Computed values

ε-indium monoselenide (P-6m2, no. 187), Cu on the Se site (site 1 of 2), substituted fraction x = 1/16 by rVV10 (remark: doubtful: the moment doesn't fit the electron count, so bands are partly filled on this k-mesh) → net spin magnetization integrated over the cell 0.778 μ_B, highest spin moment of any atom 0.084 μ_B